Calculated properties

HSE predicts that the (100) surface of Fe4Pt3Pd2 [C2/m] (8.0 Å film) has a mean density of states in a window of roughly ±0.2 eV centred on EF of 0.331 states/eV per atom and a highest spin moment of any atom of 3.568 μ_B.
SOGGA gives a (110) slab of La2InGe [Amm2] (film 9.4 angstroms in thickness) a mean density of states in a window of roughly ±0.2 eV centred on EF of 0.979 states/eV per atom.
MS0 gives a (110) slab of MgCu5 [C2/m] (film 10.0 angstroms in thickness) a mean density of states in a window of roughly ±0.2 eV centred on EF of 0.343 states/eV per atom.
r²SCAN predicts that a (010) slab of Au3In5Sb [Imm2] (film 20.9 angstroms in thickness) has a mean density of states in a window of roughly ±0.2 eV centred on EF of 0.369 states/eV per atom.
HSE predicts that a thin film exposing the (001) face of CoNi2Al2 (film thickness ~7 Å, plane indexed on the ordered lattice, Pt replacing the outermost Ni atoms) has a mean density of states in a window of roughly ±0.2 eV centred on EF of 0.223 states/eV per atom.
WC predicts that a (100) slab of Nb3MoCN2 [Immm] (film 8.7 angstroms in thickness) has a mean density of states in a window of roughly ±0.2 eV centred on EF of 0.511 states/eV per atom.
r²SCAN gives VCr2 [Cmcm] a mean density of states in a window of roughly ±0.2 eV centred on EF of 0.512 states/eV per atom.
r²SCAN gives a thin film exposing the (010) face of Y2GeAs (film thickness ~11 Å, plane indexed on the ordered lattice, Lu replacing the outermost Y atoms) a mean density of states in a window of roughly ±0.2 eV centred on EF of 0.370 states/eV per atom.
HSE03 gives Ni4AgAl5 [P4/mmm] a mean density of states in a window of roughly ±0.2 eV centred on EF of 0.292 states/eV per atom.
r²SCAN predicts that a (101) slab of La2Sc4Ge3O2 [I4/mmm] (film 12.6 angstroms in thickness) has a mean density of states in a window of roughly ±0.2 eV centred on EF of 0.622 states/eV per atom.
BEEF-vdW gives the (010) surface of SrZnSn2 [P21/m] (9.0 Å film) (remark: doubtful) a mean density of states in a window of roughly ±0.2 eV centred on EF of 0.343 states/eV per atom.
GGA-PBEsol gives a (100) slab of ErFe2B2 [I4/mmm] (film 3.6 angstroms in thickness) (remark: doubtful) a mean density of states in a window of roughly ±0.2 eV centred on EF of 1.930 states/eV per atom.
HSE predicts that a (0001) slab of Au3Ag [P63/mmc] (film 9.6 angstroms in thickness) (remark: doubtful) has a mean density of states in a window of roughly ±0.2 eV centred on EF of 0.265 states/eV per atom.
HSE predicts that a (110) slab of Mo5Pt4 [I4/mmm] (film 5.9 angstroms in thickness) has a mean density of states in a window of roughly ±0.2 eV centred on EF of 0.600 states/eV per atom.
r2SCAN+D3(BJ)-ATM gives a (100) slab of CaIr2SiGe [P4/nmm] (film 8.3 angstroms in thickness) a mean density of states in a window of roughly ±0.2 eV centred on EF of 0.375 states/eV per atom.
HSE predicts that CaLaSe2 [I41/amd] has a mean density of states in a window of roughly ±0.2 eV centred on EF of 0.333 states/eV per atom.
r2SCAN+SOC predicts that the (001) surface of ScGe3 [Cmcm] (7.6 Å film) has a mean density of states in a window of roughly ±0.2 eV centred on EF of 0.351 states/eV per atom.
HISS gives Co2Al3 [I4/mmm] a mean density of states in a window of roughly ±0.2 eV centred on EF of 0.195 states/eV per atom, a spin polarisation of the electronic states near the Fermi level of 27.28 % and a highest spin moment of any atom of 1.059 μ_B.
GGA-PBEsol gives a (11-20) slab of YIr2O6 [P-31m] (film 10.4 angstroms in thickness) (remark: not the ground state) a mean density of states in a window of roughly ±0.2 eV centred on EF of 0.450 states/eV per atom.
r2SCAN+rVV10 predicts that the (101) surface of Co5CuGa4 [P4/mmm] (11.1 Å film) has a mean density of states in a window of roughly ±0.2 eV centred on EF of 0.583 states/eV per atom, a spin polarisation of the electronic states near the Fermi level of -14.40 % and a highest spin moment of any atom of 1.939 μ_B.
GGA-PBEsol predicts that Pd5Au2Zn2 [C2/m] has a mean density of states in a window of roughly ±0.2 eV centred on EF of 0.455 states/eV per atom.
MS1 predicts that a (311) slab of gamma′-Pt3Al (film 7.0 angstroms in thickness) has a mean density of states in a window of roughly ±0.2 eV centred on EF of 0.689 states/eV per atom.
r²SCAN gives a (0001) slab of Ir2In3 [P-3m1] (film 22.0 angstroms in thickness) a mean density of states in a window of roughly ±0.2 eV centred on EF of 0.529 states/eV per atom.
HSE predicts that a (10-10) slab of SnAs [P63/mmc] (film 3.4 angstroms in thickness) has a mean density of states in a window of roughly ±0.2 eV centred on EF of 0.398 states/eV per atom.
r2SCAN+rVV10 predicts that the (110) surface of Sc4FeGa3 [P4/mmm] (11.3 Å film) has a mean density of states in a window of roughly ±0.2 eV centred on EF of 0.682 states/eV per atom.
optB88-vdW predicts that a (11-20) slab of YHfN2 [R-3m] (film 8.2 angstroms in thickness) has a mean density of states in a window of roughly ±0.2 eV centred on EF of 0.459 states/eV per atom.
r²SCAN gives a (100) slab of CaRhGa3 [I4mm] (film 6.3 angstroms in thickness) a mean density of states in a window of roughly ±0.2 eV centred on EF of 0.615 states/eV per atom.
r²SCAN predicts that a (10-11) slab of Au2Sn3 [R-3c] (film 11.7 angstroms in thickness) has a mean density of states in a window of roughly ±0.2 eV centred on EF of 0.442 states/eV per atom.
r²SCAN gives the (001) surface of Zr5S2 [C2/c] (12.7 Å film) a mean density of states in a window of roughly ±0.2 eV centred on EF of 0.765 states/eV per atom.
HSE predicts that a thin film exposing the (110) face of Pd2AuZn (~9 Å thick) has a mean density of states in a window of roughly ±0.2 eV centred on EF of 0.185 states/eV per atom.
TM predicts that a (110) slab of TiVAl2 [P4/mmm] (film 7.7 angstroms in thickness) has a mean density of states in a window of roughly ±0.2 eV centred on EF of 0.866 states/eV per atom.
GGA-PBEsol gives a (001) slab of BaSr2Pd [Cmcm] (film 10.4 angstroms in thickness) a mean density of states in a window of roughly ±0.2 eV centred on EF of 0.881 states/eV per atom.